We ran rev-vdW-DF2 on the splitting of adsorbed SiH3Br into adsorbed SiH3 and one bromine adatom on the silicon-terminated (210) face of HfSi (axis lengths b < c < a) (remark: it probably has a faster way to split) and found that its Si-Br bond length in the transition state (breaking bond) is 3.22 Å, its ν_imag of the transition state (magnitude, slab frozen) is 39 cm^-1, its net charge on the adsorbate at the saddle point (Bader partitioning) is -0.91 e and its zero-point energy correction to the forward activation energy is 0.00 eV. We ran rev-vdW-DF2 on the reaction SiBrCH3* → SiCH3* + Br* on Si-terminated ZrSi2(021) (axes c < a < b) and found that its Si-Br bond length in the transition state (breaking bond) is 2.77 Å, its ν_imag of the transition state (magnitude, slab frozen) is 78 cm^-1, its net charge on the adsorbate at the saddle point (Bader partitioning) is -0.47 e and its zero-point energy correction to the forward activation energy is -0.01 eV.